Computed values

O2Pb in Pnma, (100)-oriented surface, t_film = 12.2 Å by r2SCAN meta-GGA => ionization energy 7.16 eV
Cl2Cs2F4Pt in I4/mmm, (100)-oriented surface, t_film = 10.4 Å by DFT-LDA => ionization energy 6.73 eV
HfS2, Nb on the Hf site (NbHf) in a sheet, sublattice concentration 1/16 by HSE06 hybrid DFT (remark: doubtful) => ionization energy 6.15 eV
AgCuIn2Se4 in I-42m, (100)-oriented surface, t_film = 8.9 Å by DFT (PBEsol) => ionization energy 5.46 eV